First-principles data

When a neutral Li vacancy (site 1 of 2) in Li3Zn2SbO6 (C2/m) (36-atom cell) is calculated with DFT-PBE, the mean radial shift ⟨Δr⟩ of the defect's first neighbours (negative if inward) is 0.083 Å and the maximum host-atom displacement Δr<sub>max</sub> is 0.173 Å.

We ran DFT-PBEsol on the point defect V<sub>Si</sub><sup>×</sup> (next to 1 Mo, 6 Si, 4 Ti and 1 W) in Ti<sub>2</sub>WMoSi<sub>4</sub> (Pmm2) (32-site supercell) and found that its mean radial shift ⟨Δr⟩ of the defect's first neighbours (negative if inward) is -0.102 Å and its maximum host-atom displacement Δr<sub>max</sub> is 0.583 Å.

When a neutral Te-on-Ge antisite (6-fold site) in Ge2STe (R3m) (28-atom cell) is calculated with rev-vdW-DF2, the mean radial shift ⟨Δr⟩ of the defect's first neighbours (negative if inward) is 0.181 Å and the maximum host-atom displacement Δr<sub>max</sub> is 0.310 Å.

We ran DFT-PBE on the point defect V<sub>As</sub><sup>×</sup> (site 2 of 3) in In<sub>4</sub>PAs<sub>3</sub> (R3m) (32-site supercell) and found that its mean radial shift ⟨Δr⟩ of the defect's first neighbours (negative if inward) is -0.162 Å and its maximum host-atom displacement Δr<sub>max</sub> is 0.476 Å.

We ran DFT-PBEsol on a neutral Pt vacancy (5-fold site) in MoPt2Si3 (Pmc21) (24-atom cell) and found that its mean radial shift ⟨Δr⟩ of the defect's first neighbours (negative if inward) is -0.097 Å and its maximum host-atom displacement Δr<sub>max</sub> is 0.198 Å.

We ran DFT-PBE on the point defect V<sub>Ca</sub><sup>×</sup> (12-fold site) in Ca<sub>3</sub>Al<sub>2</sub>Ge<sub>2</sub> (Immm) (35-site supercell) and found that its mean radial shift ⟨Δr⟩ of the defect's first neighbours (negative if inward) is -0.010 Å and its maximum host-atom displacement Δr<sub>max</sub> is 0.104 Å.

When the point defect V<sub>Si</sub><sup>×</sup> in ε-FeSi-type NiSi (32-site supercell) is calculated with DFT-PBEsol, the mean radial shift ⟨Δr⟩ of the defect's first neighbours (negative if inward) is 0.068 Å and the maximum host-atom displacement Δr<sub>max</sub> is 0.108 Å.

When a neutral Si vacancy (site 8 of 10) in GeCSi10 (P1) (48-atom cell) is calculated with DFT-PBE, the mean radial shift ⟨Δr⟩ of the defect's first neighbours (negative if inward) is -0.518 Å and the maximum host-atom displacement Δr<sub>max</sub> is 1.500 Å.

When the point defect S<sub>Se</sub><sup>×</sup> (next to 4 Zn) in HgZnSSe (P3m1) (32-site supercell) is calculated with DFT-PBEsol, the mean radial shift ⟨Δr⟩ of the defect's first neighbours (negative if inward) is -0.082 Å and the maximum host-atom displacement Δr<sub>max</sub> is 0.085 Å.

We ran DFT-PBE on the point defect Nb<sub>Ta</sub><sup>×</sup> in B<sub>2</sub>TaNbO<sub>8</sub> (I-4m2) (48-site supercell) and found that its mean radial shift ⟨Δr⟩ of the defect's first neighbours (negative if inward) is 0.000 Å and its maximum host-atom displacement Δr<sub>max</sub> is 0.003 Å.

When the point defect V<sub>As</sub><sup>×</sup> (site 1 of 6) in GaAlAs<sub>2</sub> (P3m1) (48-site supercell) is calculated with DFT-PBEsol, the mean radial shift ⟨Δr⟩ of the defect's first neighbours (negative if inward) is -0.227 Å and the maximum host-atom displacement Δr<sub>max</sub> is 0.617 Å.

When the point defect V<sub>Cr</sub><sup>×</sup> in CrN (I4/mmm) (32-site supercell) is calculated with DFT-PBE, the mean radial shift ⟨Δr⟩ of the defect's first neighbours (negative if inward) is 0.072 Å and the maximum host-atom displacement Δr<sub>max</sub> is 0.107 Å.

We ran DFT-PBEsol on the point defect V<sub>Zr</sub><sup>×</sup> in ZrTaC<sub>2</sub> (R-3m) (28-site supercell) and found that its mean radial shift ⟨Δr⟩ of the defect's first neighbours (negative if inward) is 0.054 Å and its maximum host-atom displacement Δr<sub>max</sub> is 0.077 Å.

We ran DFT-PBEsol on the point defect Cu<sub>Al</sub><sup>×</sup> in 2H-CuAlO<sub>2</sub> (P6<sub>3</sub>/mmc) (32-site supercell) and found that its mean radial shift ⟨Δr⟩ of the defect's first neighbours (negative if inward) is 0.080 Å and its maximum host-atom displacement Δr<sub>max</sub> is 0.081 Å.

We ran DFT (LDA) on the point defect V<sub>Mo</sub><sup>×</sup> in W<sub>2</sub>MoN<sub>3</sub> (P-6m2) (24-site supercell) and found that its mean radial shift ⟨Δr⟩ of the defect's first neighbours (negative if inward) is 0.023 Å and its maximum host-atom displacement Δr<sub>max</sub> is 0.075 Å.

When a neutral S vacancy in Pb2SSe (R-3m) (28-atom cell) is calculated with DFT-PBEsol, the mean radial shift ⟨Δr⟩ of the defect's first neighbours (negative if inward) is -0.057 Å and the maximum host-atom displacement Δr<sub>max</sub> is 0.064 Å.

When the point defect Si<sub>Ge</sub><sup>×</sup> (next to 1 Ge, 1 Si and 2 Sn) in SnSi<sub>2</sub>Ge<sub>3</sub> (Cm) (36-site supercell) is calculated with DFT-PBEsol, the mean radial shift ⟨Δr⟩ of the defect's first neighbours (negative if inward) is -0.035 Å and the maximum host-atom displacement Δr<sub>max</sub> is 0.040 Å.

We ran DFT-PBEsol on a neutral Th-on-Ru antisite in ThRu2 (I41/amd) (under +1% of biaxial strain in the (001) plane, 24-atom cell) (remark: doubtful: the result may have an error that comes from the set-up or the analysis) and found that its mean radial shift ⟨Δr⟩ of the defect's first neighbours (negative if inward) is 0.005 Å.

We ran DFT-PBEsol on the point defect V<sub>C</sub><sup>×</sup> (next to 3 Ga and 1 Nb) in GaNbC<sub>2</sub> (P6<sub>3</sub>mc) (32-site supercell) and found that its mean radial shift ⟨Δr⟩ of the defect's first neighbours (negative if inward) is -0.029 Å and its maximum host-atom displacement Δr<sub>max</sub> is 0.111 Å.

We ran DFT-PBEsol on the point defect Ir<sub>La</sub><sup>×</sup> (16-fold site) in LaIr<sub>3</sub> (C2/m) (36-site supercell) and found that its mean radial shift ⟨Δr⟩ of the defect's first neighbours (negative if inward) is -0.073 Å and its maximum host-atom displacement Δr<sub>max</sub> is 0.214 Å.

When the point defect V<sub>Si</sub><sup>×</sup> (site 9 of 11) in SnSi<sub>11</sub> (Cm) (36-site supercell) is calculated with DFT-r2SCAN, the mean radial shift ⟨Δr⟩ of the defect's first neighbours (negative if inward) is -0.041 Å and the maximum host-atom displacement Δr<sub>max</sub> is 0.499 Å.

We ran DFT-PBEsol on the point defect Zn<sub>Cd</sub><sup>×</sup> in CdZnSe<sub>2</sub> (P-4m2) (32-site supercell) and found that its mean radial shift ⟨Δr⟩ of the defect's first neighbours (negative if inward) is -0.147 Å and its maximum host-atom displacement Δr<sub>max</sub> is 0.147 Å.

When the point defect Pb<sub>Si</sub><sup>×</sup> in PbSiC<sub>2</sub> (R3m) ((0001) biaxial strain ε = -1% (indexed on the ordered crystal's axes), 28 atoms per cell) is calculated with DFT-PBE, the mean radial shift ⟨Δr⟩ of the defect's first neighbours (negative if inward) is 0.305 Å and the maximum host-atom displacement Δr<sub>max</sub> is 0.314 Å.

When the point defect Zr<sub>Hf</sub><sup>×</sup> (site 1 of 2) in Hf<sub>3</sub>ZrO<sub>8</sub> (I-42m) (24-site supercell) is calculated with DFT-PBEsol, the mean radial shift ⟨Δr⟩ of the defect's first neighbours (negative if inward) is 0.017 Å and the maximum host-atom displacement Δr<sub>max</sub> is 0.018 Å.